Crystal & Space group & System & Method & Result \\
\hline
Fe4CoAl2 & R-3m, no. 166 & at 2 GPa & PBEsol+DMFT & long-time d-shell moment in the paramagnet (maximum over sites) 1.824 μ_B; highest instantaneous on-site magnetic moment of the d electrons 2.332 μ_B \\
Fe5Cd & Cmmm & on the lattice of Fe5Zn & PBEsol+DMFT & long-time d-shell moment in the paramagnet (maximum over sites) 1.949 μ_B; highest instantaneous on-site magnetic moment of the d electrons 2.385 μ_B \\
B27 iron monoboride & - & - & PBEsol+DMFT & long-time d-shell moment in the paramagnet (maximum over sites) 0.823 μ_B; highest instantaneous on-site magnetic moment of the d electrons 1.856 μ_B; QP mass enhancement 2.206 \\
Co3Rh5 & P4/mmm & - & PBEsol+DMFT & long-time d-shell moment in the paramagnet (maximum over sites) 0.824 μ_B; highest instantaneous on-site magnetic moment of the d electrons 1.700 μ_B; QP mass enhancement 1.831 \\